First-principles data

compound  space group  system  theory  remark  result
NbB2  P6/mmm, No. 191  interstitial F (F_{i}) diffusion, highest saddle point for diffusion in the (001) plane, F coordinated by 2 B  DFT (r2SCAN)  the real crystal is probably full of vacancies, unlike this ideal one; rough, from a coarse k-mesh  relaxation volume 14.0 Å³
cleavage of Si2Cl6* into SiCl2SiCl3* + Cl* on a Mo3Si(110) slab terminated by Si and pre-covered by 3.0 CO per nm²  -  slab area 1.35 × 10⁻¹⁴ cm² per cell  optB88-vdW//rev-vdW-DF2  the same calculation in rev-vdW-DF2 missed its lab check on clean surfaces' barriers; any barrier to entering the layer is left out; DFT didn't follow the whole path  energy of the transition state relative to the gas-phase reactant -0.71 eV
cubic diamond (C)  -  Li substitutional, total magnetic moment 2 μB for q = +1 and 3 μB for q = 0  DD-r2SCAN  the spin is unsure  transition level above valence band (+1/0) 1.12 eV; transition level below conduction band (+1/0) 4.47 eV
BP (F-43m) with Si on 3.12% of the B sites (1.3×10²¹ cm⁻³)  -  periodic array of neutral dopants, at the undoped r2SCAN lattice, no spin-orbit coupling  LAK on r2SCAN geometries  not checked against measurements  dopant scattering potential for electrons (rms matrix element times cell volume, between states 0.69 Å⁻¹ apart and 0.04 eV from the band edge) 8 eV Å³
α-quartz SiO2  P3221  As on Si's site next to Zr on Si's site, charge 0, spin 1/2, about C1 symmetry, nucleus: O with 1 As at 1.72 Å and 1 Zr at 1.98 Å, 1.72 Å from the atom with the most spin  hybrid DFT (HSE06)  this charge is never the stable one  net p spin on the atom (in its PAW sphere) 0.021 electrons
NiCp(NO) adsorbed on Si-terminated NiSi2(111) precovered with 7.8 Cl per nm²  -  slab area 1.15 × 10⁻¹⁴ cm² per cell  rev-vdW-DF2  an adsorbed state may be short-lived  longest Ni-C bond length within the adsorbate 2.11 Å; C-C bond length within the adsorbate 1.43 Å; Ni-N bond length within the adsorbate 1.61 Å; N-O bond length within the adsorbate 1.17 Å
(2×1) Si0.5Ge0.5(100) with one hydrogen atom chemisorbed on each atom of the surface dimers  -  etch step (*Ge)2(*SiH)Ge• + C2F6(g) → (*Ge)2(*SiH)GeF + CF3(CF2)(g) (the dangling bond taking F from C2F6), simulation box with 1.22 nm² in-plane area  transition-state theory on rev-vdW-DF2//r2SCAN+rVV10  r2SCAN+rVV10 missed its lab check on barriers; one random arrangement of the alloy; semilocal DFT tends to lower or remove radicals' barriers  log10 of the rate of crossing the barrier in s⁻¹ (from the gas at 1 Torr, per free site, 25 °C) -12.5; log10 of the rate of crossing the barrier in s⁻¹ (from the gas at 1 Torr, per free site, 250 °C) -6.0; log10 of the rate of crossing the barrier in s⁻¹ (from the gas at 1 Torr, per free site, 600 °C) -2.3; log10 of the rate constant of crossing the barrier in s⁻¹ (from the adsorbed state, 25 °C) -4.5; log10 of the rate constant of crossing the barrier in s⁻¹ (from the adsorbed state, 250 °C) 3.1
diamond cubic Si  Fd-3m  Pd on Si's site next to interstitial H, in its lowest form at each charge  DD-r2SCAN  -  relaxation volume (charge 0) 1.1 Å³; slope of the formation energy with tensile biaxial strain in the (001) plane (charge 0, minimum over orientations) -94 meV/%; slope of the formation energy with tensile biaxial strain in the (001) plane (charge 0, maximum over orientations) 55 meV/%; slope of the formation energy with tensile strain under uniaxial stress along [110] (charge 0, minimum over orientations) -98 meV/%; slope of the formation energy with tensile strain under uniaxial stress along [110] (charge 0, maximum over orientations) 70 meV/%